Within DFT (LDA), layered perovskite Sr4Ti3O10 (Ruddlesden-Popper type) with Ca occupying 4 of the Sr sites in every 2 formula units (lowest arrangement found, stress-free, space group Aea2, the ideal Ruddlesden-Popper cell's axes a ≤ b, single domain at 0 K and fixed strain) (remark: the same calculation in r2SCAN+rVV10 missed its lab check; the Ruddlesden-Popper cell can't hold tilts that may lower it; the cell is polar, so this may be a frozen ferroelectric's response) is found to have an εr along b between E = −1 and +1 MV/cm of 88.6, an induced dipole moment per unit volume along b at 1 MV/cm (dielectrically stiffer sense) of 6.77 μC cm⁻², a stored energy density at 1 MV/cm along the b axis for the stiffer field polarity of 3.19 J/cm³, a P(1 MV/cm) − P(0) along the softer sense of b of 8.74 μC cm⁻² and a stored energy density at 1 MV/cm along the b axis for the softer field polarity of 4.51 J/cm³.
Within ωB97M-V//r²SCAN+rVV10, CF2 on suspended monolayer hexagonal BN (molecular adsorption, coverage 0.74 nm⁻²) (remark: not checked against measurements) is found to have an adsorption energy E_ads (negative = exothermic) of -0.18 eV.
Within HSE06 on r²SCAN geometries, an O atom (bonded to 1 In and 2 Ga; 3.06 Å from the defect) at interstitial H (charge -1; as a hydroxyl; nearest metals Ga at 2.3 Å, Ga at 2.5 Å, In at 2.7 Å, Ga at 2.9 Å and In at 3.1 Å) in a-In-Ga-O (cation ratio In:Ga = 1:2) (remark: such values missed their lab check; a learned potential made the glass; metals trap two of the electrons, and in HSE06 such forms are almost never as stable as charge +1) is found to have a ¹⁷O quadrupolar coupling constant C_Q of 5.32 MHz.
Within DFT (r2SCAN), a hydroxyl's O at interstitial H (charge +1) in amorphous In-Ga-Zn oxide (In:Ga:Zn = 3:1:2) (remark: such values missed their lab check; a learned potential made the glass; some sites aren't minima in HSE06; some sites include a lasting rearrangement of the glass) is found to have a size of the quadrupole coupling C_Q of ¹⁷O (mean over the 5 sites where it's bonded to 3 In) of 5.37 MHz.